crystal	space group	system	method	density of states within about 0.2 eV of the Fermi energy [states/eV per atom]
Al2B2P3Sb	P3m1	-	r2SCAN	0.193
Ta₂WS₄Se₂	P6̄m2	-4.5% biaxial strain in the (0001) plane	HSE06+D3(BJ)	0.346